According to DFT (r2SCAN), Sb-121 Mossbauer data on TiYSbO6 (space group P312, trigonal) has an isomer shift (IS) at the Sb site relative to InSb of 8.28 mm/s, a quadrupole coupling eQV_zz at the Sb site of -1.15 mm/s, an EFG Vzz (Sb) of 2.62 ×10²¹ V/m² and an EFG asymmetry parameter η at the Sb site of 0.00.

At the r2SCAN+rVV10 level, GaBa2Se4 (space group P21/c, monoclinic) shows a rigidity modulus of 16.7 GPa, an elastic modulus of 43.2 GPa, a Poisson's coefficient ν of 0.30, a density ρ of 5.16 g/cm3, a bulk modulus of elasticity of 35.3 GPa and a universal anisotropic index of 0.79.

At the DFT (r2SCAN) level, NiFe4Ta (space group F-43m, cubic) shows an EFG Vzz (Ta) of 0.00 ×10²¹ V/m², an EFG Vzz (Fe) of -5.93 ×10²¹ V/m², an EFG asymmetry parameter η at the Fe site of 0.00 and an EFG Vzz (Ni) of 0.00 ×10²¹ V/m².

At the r2SCAN+rVV10 level, Te2Se (space group R3m, rhombohedral) shows a Pugh ratio (K/G) of 2.10, a longitudinal wave speed cL of 2.77 km s⁻¹, a transverse sound velocity of 1.49 km s⁻¹, an average speed of sound of 1.67 km s⁻¹, a θD of 158 K and a κ_min of 0.32 W/(m K).